{"compound": "Hacac adsorbed on Ni/Si-terminated NiSi(111)", "system": "Hacac: acetylacetone (enol)", "method": "rev-vdW-DF2", "shortest C–Si bond length between adsorbate and surface [Å]": 1.94, "shortest O–Si bond length between adsorbate and surface [Å]": 1.76, "shortest O–Ni bond length between adsorbate and surface [Å]": 2.10, "longest C-C bond length in the adsorbate [Å]": 1.55, "maximum C–O bond distance in the adsorbate [Å]": 1.51}